1. isolated W adatom on Au(111) under 3% biaxial compressive strain: DFT (PBEsol) (remark: the same calculation in r2SCAN+rVV10 missed its lab check on metal adatoms; the adatom is metastable, as it's lower once it enters or rearranges the surface) adsorption energy from the free atom (negative if bound) -3.536 eV
2. one Ni adatom on strained W(110) (εxx = εyy = +3%): DFT (PBEsol) (remark: the same calculation in r2SCAN+rVV10 missed its lab check on metal adatoms) adsorption energy from the free atom (negative if bound) -5.489 eV
3. isolated Ru adatom on Cu(100) with 25% W in the top layer: RPBE (remark: the same calculation in r2SCAN+rVV10 missed its lab check on metal adatoms; a lower site may have been missed; the adatom is metastable, as it's lower once it enters or rearranges the surface; the adatom is partly embedded, or the surface buckles under it; the added element's arrangement is assumed) adsorption energy from the free atom (negative if bound) -6.083 eV
4. a single Pt adatom on Pt(111) under 3% of biaxial tension: r2SCAN+rVV10 (remark: this method missed its lab check on metal adatoms; the slab's magnetism may be an artefact) adsorption energy from the free atom (negative if bound) -5.182 eV
5. a single Co adatom on monolayer MoSe2: HSE06+D3(BJ)//r2SCAN+rVV10 (remark: the same calculation in r2SCAN+rVV10 missed its lab check on metal adatoms) adsorption energy from the free atom (negative if bound) -1.209 eV
6. a single Cu adatom on Al(111) with Cu in a quarter of its top layer: DFT (PBEsol) (remark: the same calculation in r2SCAN+rVV10 missed its lab check on metal adatoms; the adatom is partly embedded, or the surface buckles under it; the added element's arrangement is assumed) adsorption energy from the free atom (negative if bound) -3.886 eV
7. a single Co adatom on two layers of pseudomorphic Ag on Ru(0001): RPBE (remark: the same calculation in r2SCAN+rVV10 missed its lab check on metal adatoms; a lower site was missed; a lower site may have been missed; the adatom is metastable, as it's lower once it enters or rearranges the surface; the adatom is partly embedded, or the surface buckles under it; the added element's arrangement is assumed) adsorption energy from the free atom (negative if bound) -2.869 eV
8. single Au adatom on monolayer h-BN under 3% of biaxial tension: rev-vdW-DF2 (remark: the same calculation in r2SCAN+rVV10 missed its lab check on metal adatoms) adsorption energy from the free atom (negative if bound) -0.429 eV
9. a single In adatom on Si(111), with one Cl on each top Si atom: rev-vdW-DF2 (remark: the same calculation in r2SCAN+rVV10 missed its lab check on metal adatoms) adsorption energy from the free atom (negative if bound) -1.593 eV
10. isolated Zn adatom on NH-terminated TiN(111) (1 ML NH on the sites of the next N layer): rev-vdW-DF2 (remark: the same calculation in r2SCAN+rVV10 missed its lab check on metal adatoms; an idealized termination) adsorption energy from the free atom (negative if bound) -0.167 eV
11. isolated Ir adatom on Ti(0001) under 3% biaxial compressive strain: DFT (PBEsol) (remark: the same calculation in r2SCAN+rVV10 missed its lab check on metal adatoms; a lower site may have been missed; the program warned about an electronic state; the clean slab's structure differs between functionals) adsorption energy from the free atom (negative if bound) -9.328 eV
12. Au adatom on Pd(100): DFT (PBEsol) (remark: the same calculation in r2SCAN+rVV10 missed its lab check on metal adatoms) adsorption energy from the free atom (negative if bound) -3.637 eV